Calculated properties

At the r2SCAN meta-GGA level, the ordered ZnSe0.875S0.125 (2 1 1) surface (F-43m) shows a surface energy per unit area of 0.72 J/m2.
At the r2SCAN meta-GGA level, the (001) surface of CsTlZrF8 (C2/c) shows a surface energy per unit area of 0.27 J/m2.